Simulation summary

A (010) slab of Ag-Zn-Ga compound Ag7Zn2Ga2 [Imm2] (5.9 Å thick film) was studied in vdW-DF2 (remark: doubtful: it includes the strain energy of another functional's geometry), where its surface energy σ equals 0.30 J/m².
The (110) surface of Fe5Pt4Pd [P2/m] (9.2 Å film) was studied in PET-OMat-S (machine-learned potential), where its surface energy σ equals 2.17 J/m².
Within HISS, the (001) surface of Ni8Al [I4/mmm] (5.2 Å film) (remark: doubtful: it includes the strain energy of another functional's geometry) is found to have a surface energy σ of 1.29 J/m².
Within SevenNet-0 (machine-learned potential), a (100) slab of iridium bismuth antimonide IrBiSb [P21/c] (18.3 Å thick film) is found to have a surface energy σ of 0.46 J/m².